First-principles data

r2SCAN run on ordered AlP0.25As0.25Sb0.5 in Cm, No. 8 finished: mean distance from Al to its 4 nearest neighbours = 2.549 Å